Simulation summary

Q: What does r2SCAN with semicore states give for a Zn atom (bonded to 4 O at 1.85 to 2.10 Å) in amorphous indium gallium zinc oxide with an atomic ratio of In:Ga:Zn = 1:4:1 (non-defective cell, melt-quench realization 3) (remark: such values missed their lab check; a learned potential made the glass)?
A: The nuclear quadrupole coupling constant C_Q of ⁶⁷Zn is -34.0 MHz.

Task: estimate the r2SCAN on HSE06 geometries result for a tungsten–barium defect pair (WHf–BaHf) in monoclinic hafnium(IV) oxide in #14 (charge -2, spin 1, about C1 symmetry, nucleus: Hf with 7 O at 2.06 to 2.27 Å, 3.41 Å from the atom with the most spin) (remark: hardly checked against measurements for such a metal; the isotropic part lacks core polarization).
Answer: ¹⁷⁷Hf Fermi contact hyperfine interaction 5.30 MHz and ¹⁷⁷Hf anisotropic hyperfine parameter b (A∥ = a + 2b) -0.18 MHz

Q: What does DD-PBE0 on HSE06 geometries give for cadmium incorporated on the tin sublattice (CdSn) in rutile tin(IV) oxide in #136 (charge -1, spin 1/2, about C2h symmetry, nucleus: Sn with 6 O at 2.06 to 2.07 Å, 4.21 Å from the atom with the most spin, mean of 4 alike)?
A: The integrated spin magnetization in the atom's Voronoi volume is 0.000 electrons.

Q: What does rev-vdW-DF2 give for the reaction Ti(CH3)(NH2)Cp2* → Ti(NH2)Cp2* + CH3* on N/Ti-terminated TiN(100) (remark: this method puts whole depositions too far uphill)?
A: The ΔE of reaction with adsorbates at infinite separation is -0.54 eV.